r2SCAN+rVV10 run on Hf₂PNSe (P-3m1, #164) finished: density = 9.07 g/cm³, energy above competing phases = 50 meV/atom, cohesive energy = 6.49 eV/atom, states at Fermi level = 0.17 per eV per atom